AgAu4Zn10 intermetallic (R-3m) by DFT (r2SCAN) => CIE L* 90, CIELAB a* -4, b* 9, C* 10
ThAu2 intermetallic (P6/mmm) by DFT (r2SCAN) => unscreened free-electron (Drude) plasma energy 4.60 eV, lowest principal unscreened plasma frequency 4.47 eV, energy of the lowest plasmon mode 12.82 eV, LSPR quality factor −ε′/ε″ (λ = 633 nm) 0.47, absorptance averaged over the solar spectrum in the opaque limit 39 %, visible light transmittance of a 10 nm film 32 %
Nb2Mo2C3 (C2/m) by DFT (r2SCAN) => mean ε2 over 800–2500 nm (interband only, no Drude term) 41
thallium lead neptunium telluride Tl3Pb2NpTe6 (C2/m) by r²SCAN+rVV10 => mean Bader atomic volume of thallium 30.7 Å^3, mean Bader atomic volume of lead 27.6 Å^3, mean Bader atomic volume of neptunium 22.8 Å^3, mean Bader atomic volume of tellurium 40.9 Å^3
protactinium titanium sulfide PaTi4S8 (R-3m) by DFT (r2SCAN) => absolute local spin moment on Pa including SOC 0.21 Bohr magnetons, absolute local spin moment on Ti including SOC 0.39 Bohr magnetons, spin contribution to the total magnetic moment with SOC 1.28 μB per formula unit
hafnium tantalum nitride Hf5TaN6 (C2/m) by DFT (r2SCAN) => nearest-neighbour Hf–N distance 2.23 Å, nearest-neighbour Ta–N distance 2.27 Å
ordered TlI0.2Cl0.8 (C2/m) by r²SCAN with spin–orbit coupling => spin-orbit-induced spin splitting in the valence band 0.00 meV, spin-splitting coefficient αVB 0.00 eV Å, spin splitting ΔCB 0.00 meV, linear spin-splitting coefficient of the conduction band 0.00 eV Å
NaSr2SbBr8 (P2/m) by hybrid DFT (HSE06) => calculated smallest direct band-gap energy Eg,dir 3.32 eV, bandgap calculated with spin–orbit coupling (SOC) 3.18 eV, calculated direct band gap with SOC 3.19 eV
L12 HfPt3 (Pm-3m) by DFT (r2SCAN) => σ_abs/V for a small spherical nanoparticle in water at λ = 400–700 nm 6.8 μm²/μm³, σ_abs/V for a small spherical nanoparticle in water at λ = 700–1350 nm 1.1 μm²/μm³
LaCoIn5 intermetallic (P4/mmm) by DFT (r2SCAN) => 5d orbital population per La atom (occupied states) 2.6, mean energy of the filled lanthanum 5d states measured from the Fermi level -2.36 eV, 4f orbital population per La atom (occupied states) 0.1, mean energy of the filled lanthanum 4f states measured from the Fermi level -1.28 eV, 3d orbital population per Co atom (occupied states) 8.0, mean energy of the filled cobalt 3d states measured from the Fermi level -1.47 eV
magnesium iridium germanide Mg3Ir4Ge4 (Immm) by DFT (r2SCAN) => average Mg Bader charge 1.62 e, average Ir Bader charge -1.51 e, average Ge Bader charge 0.30 e
BaScMgBi2 intermetallic (I-4m2) by r²SCAN+rVV10 => average Ba Bader charge 1.29 e, average Sc Bader charge 1.37 e, average Mg Bader charge 1.45 e, average Bi Bader charge -2.05 e
K2Au(IO3)5 (Cmc21) by DFT (r2SCAN) => K-site Vzz -1.43 ×10²¹ V/m², K-site field-gradient asymmetry parameter 0.53, magnitude of the K quadrupole coupling constant 2.08 MHz, maximum potassium nuclear quadrupole resonance (NQR) frequency 1.09 MHz
CuC3N3H4Br (P-1) by r²SCAN+rVV10 => 1s orbital population per H atom (occupied states) 0.6, barycentre of the filled part of the H 1s band referenced to the valence band edge Ev -7.69 eV, 4p orbital population per Br atom (occupied states) 5.7, barycentre of the filled part of the Br 4p band referenced to the valence band edge Ev -3.06 eV
lanthanum rhodium arsenide La2RhAs2 (P6_3/mmc) by r²SCAN+rVV10 => σ_abs/V for a small spherical nanoparticle in water at λ = 400–700 nm 16 μm²/μm³, σ_abs/V for a small spherical nanoparticle in water at λ = 700–1350 nm 8.1 μm²/μm³
As2Se2S (R-3m) by r²SCAN+rVV10 => barycentre of the filled part of the S 3p band referenced to the valence band edge Ev -3.35 eV